Calculated properties

Calculations on a Ga atom (bonded to 5 O at 1.83 to 2.29 Å) in amorphous Ga2O3 (defect-free, quenched sample 7) with DFT-r2SCAN (remark: such values missed their lab check; a learned potential made the glass) yield a quadrupole coupling C_Q of ⁷¹Ga of 18.3 MHz and a field-gradient asymmetry η of 0.49. With LAK on r2SCAN geometries, we obtain for an In atom (bonded to 4 O; to 5 O without the defect; 2.88 Å from the defect) at an O vacancy holding two H (charge +2; as one H on metal and a hydroxyl; the missing O was bonded to 1 In, 1 Ga and 1 Zn; nearest metals Zn at 1.9 Å, Ga at 2.1 Å, In at 2.9 Å, Ga at 3.3 Å and Ga at 3.3 Å) in a-InGaZnO (In:Ga:Zn = 1:2:1) (remark: such values missed their lab check, which had only other elements; a learned potential made the glass; the sign means little, as η is near 1) a quadrupole coupling C_Q of ¹¹⁵In of 192 MHz. Calculations on the band of the rock of CH3 bonded to N (the 3rd highest in wavenumber of 3 such; one mode per cell) at the reacting site after the step SiMe3(NMe2) → SiMe3* + NMe2* on Rh(111) (clean) (in-plane cell area of 1.0 nm²) with rev-vdW-DF2 (remark: such values missed their lab check in r2SCAN+rVV10; the product may have lower forms) yield a harmonic wavenumber of 1033 cm-1. Calculations on the band of the O-H stretch of hydrogen-bonded OH bonded to Ge (the lower in wavenumber of 2 such; one mode per cell) at the reacting site after the step Ge-O-H* + Hf(NMe2)4 → Ge-O-Hf(NMe2)3* + HNMe2 (earlier: GeCl4 binds at O-H and loses Cl as HCl, then H2O replaces the grafted group's Cl with OH, releasing HCl (three times)) on hydroxylated (101) face of α-cristobalite SiO2 with 4.9 OH nm⁻² present as single silanols (in-plane cell area of 1.6 nm²) with rev-vdW-DF2 (remark: such values missed their lab check in r2SCAN+rVV10; the product may have lower forms) yield a harmonic wavenumber of 2937 cm-1. Calculations on a Si atom occupying a Hf lattice site adjacent to an Al atom occupying a Hf lattice site (Si_{Hf}–Al_{Hf}) in HfO2 [Pca21] (charge 0, spin 1/2, about C1 symmetry, nucleus: Hf with 7 O at 2.05 to 2.41 Å, 2.41 Å from the atom with the most spin) with DD-PBE0 on HSE06 geometries (remark: a lower, rearranged state exists; the electron may be partly the host's own) yield a net spin on the atom (in its Voronoi cell) of -0.005 electrons. With HSE06 on r2SCAN geometries, we obtain for a Ga atom (bonded to 5 O at 1.85 to 2.05 Å) in gallium zinc oxide (amorphous, 5 Ga per 1 Zn) (no defects, quench #6) (remark: such values missed their lab check; a learned potential made the glass) a quadrupole coupling C_Q of ⁷¹Ga of -15.0 MHz. With DD-r2SCAN, we obtain for C on Si's site next to S on Si's site in diamond cubic Si [Fd-3m] (net spin 1 μB at charge +1 and 0 μB at charge 0) (remark: from an extrapolated curve; such barriers missed their lab check, and real ones can be far lower) a classical capture barrier from the configuration-coordinate curves (hole capture at charge 0) of 0.34 eV. Calculations on an ordered monolayer of the carboxylic acid C7H5F9O2 (R-COOH → RCOO* + ½ H2, R = 1H,1H,2H,2H-perfluorohexyl) on unmodified tungsten (110) with optB88-vdW on rev-vdW-DF2 geometries (remark: this kind of calculation missed its lab check; at one density or more, a carboxylate has bent over, and binds through its carbon too) yield a packing density with the lowest energy per molecule (out of 2.36, 2.83 and 3.54) of 2.36 molecules/nm². With DFT-PBEsol, we obtain for a Zr adatom on Ir(100) (remark: the same calculation in r2SCAN+rVV10 missed its lab check on metal adatoms) an adsorption energy from the free atom (negative if bound) of -9.250 eV. With r2SCAN on HSE06 geometries, we obtain for a Hf atom occupying an Al lattice site adjacent to a F atom occupying an O lattice site (Hf_{Al}–F_{O}) in alpha-Al2O3 (charge -1, spin 1/2, about C1 symmetry, nucleus: O with 3 Al at 1.82 to 1.99 Å and 1 Hf at 2.12 Å, 2.12 Å from the atom with the most spin) (remark: in a test radical the isotropic part was over 25% off the all-electron value) an isotropic ¹⁷O hyperfine coupling a of -20.0 MHz and an axial ¹⁷O hyperfine coupling b (A∥ = a + 2b) of -6.46 MHz. Calculations on an ordered monolayer of the phosphonic acid C10H6F17O3P (R-PO(OH)2 → RPO3H* + ½ H2, R = 1H,1H,2H,2H-perfluorodecyl) on pristine (110) face of RuAl (areal density 2.66 nm⁻², 1-molecule supercell) with BEEF-vdW on rev-vdW-DF2 geometries (remark: this kind of calculation missed its lab check; r2SCAN+rVV10's magnetism here may be an artefact; such changes were mostly too negative) yield a change in work function on coating of -0.64 eV. Calculations on a Zn atom occupying a Ga lattice site adjacent to an O atom occupying a P lattice site (Zn_{Ga}–O_{P}) in GaP (charge -1, spin 1/2, about Cs symmetry, nucleus: P with 4 Ga at 2.35 to 2.38 Å, 2.38 Å from the atom with the most spin, mean of 2 alike) with DFT-HSE06 (remark: this charge is never the stable one) yield a net spin on the atom (in its Voronoi cell) of 0.060 electrons, a net s spin on the atom (in its PAW sphere) of 0.006 electrons, a net p spin on the atom (in its PAW sphere) of 0.020 electrons and a net d spin on the atom (in its PAW sphere) of 0.004 electrons. Calculations on the loss of one H atom from adsorbed HCOOH to the Mo(321) surface, leaving COOH* and H*, at a C6H6 precoverage of 1.2 per nm² (in-plane cell area 1.67 nm²) with rev-vdW-DF2 (remark: this method missed its lab check on clean surfaces' barriers) yield an activation barrier from the adsorbed reactant of 0.30 eV and a reverse activation barrier from the separately adsorbed products of 0.91 eV. With RPBE//r2SCAN+rVV10, we obtain for the removal of one surface atom as NH3(g) on AlN(0001), with NH2 on three in four of the top Al atoms and NH3 on the rest, after adsorbing 8.0 HCl per nm² (1.00 nm² cell) (remark: not checked against measurements; an upper bound; the polar slab has an unscreened field) a removal energy (at the easiest site found, with any ligands taken from the surface) of 1.21 eV. Calculations on a free-standing 0.68 nm thick (11-20) film of Ru [P63/mmc] (5 atomic layers, with 5 N atoms/nm² adsorbed in an ordered layer on the top face) with DFT-r2SCAN (remark: not checked against measurements; magnetic here, unlike the bulk, perhaps spuriously) yield an adsorption energy per N atom (against ½ N2, negative if bound, without zero-point energy) of -0.52 eV. Calculations on the product adduct in the gas-phase ligand-exchange reaction of RuOF4 with AlI3 to give RuOF3I and AlFI2 (singlet spin state) with ωB97X-D3(BJ) yield an entropy at 298 K and 1 bar relative to the separated reactants of -169.5 J/(mol K), a F-Al distance (additional bond between the two reactants) of 1.82 Å, a F-Al Mayer bond order (additional bond between the two reactants) of 0.58, a O-I distance (additional bond between the two reactants) of 3.28 Å, a O-I Mayer bond order (additional bond between the two reactants) of 0.18 and a total Hirshfeld charge on the first reactant's atoms of -0.12 e. With DFT-HSE06, we obtain for La on Zr's site in monoclinic ZrO2 [P21/c] (net spin 2 μB at charge +1 and 1 μB at charge 0) (remark: the same atoms are lower as another defect; the host itself traps this carrier about as well) a transition level above valence band (+1/0) of 0.39 eV and a transition level below conduction band (+1/0) of 4.90 eV. Calculations on an O atom (neighbours In at 2.06 Å (which has 5 O), Zn at 2.10 Å (4 O), Zn at 2.15 Å (5 O), In at 2.29 Å (5 O); 2.8 Å from the defect) at an O vacancy (charge +2; the missing O was bonded to 2 In and 1 Zn; nearest metals Zn at 2.3 Å, In at 2.5 Å, In at 2.9 Å, Zn at 3.2 Å and In at 3.2 Å) in amorphous In-Zn oxide (In:Zn = 5:1) (1 eV broadening, energy scale calibrated to ZnO's measured peak) with r2SCAN with a full core hole (remark: not checked against measurements; a learned potential made the glass) yield a peak cross-section of the O K-edge absorption (1st of 3 peaks) of 1.12 Mb, a peak cross-section of the O K-edge absorption (2nd of 3 peaks) of 0.50 Mb and a peak cross-section of the O K-edge absorption (3rd of 3 peaks) of 0.48 Mb. With DFT-HSE06, we obtain for Tc on Ga's site in InGaZnO4 [P2/m] (Ga and Zn ordered in rows, charge +1, spin 3/2, about Cs symmetry, nucleus: O with 1 Ga at 1.87 Å, 1 Tc at 1.96 Å and 1 Zn at 2.05 Å, 1.96 Å from the atom with the most spin, mean of 2 alike) a net p spin on the atom (in its PAW sphere) of 0.074 electrons. With r2SCAN+rVV10, we obtain for CHF3 on GaN(0001) terminated by a 3:1 mix of OH and H2O on the top Ga atoms (non-dissociative adsorption, θ = 0.95 nm⁻²) (remark: not checked against measurements; the slab has an unscreened polarization field; the surface is metastable, as it has a lower form) an adsorption energy (negative if bound) of -0.33 eV. With DFT-r2SCAN, we obtain for an O vacancy with added 2 H near the interface of amorphous HfO2 on amorphous InGaZnO4 (2.0 Å into the amorphous InGaZnO4 from interface 2) (remark: one site in one model; shallow levels aren't counted; the passivant doesn't stay bonded at the defect) a stable charge across the gap of amorphous InGaZnO4 of 4 e.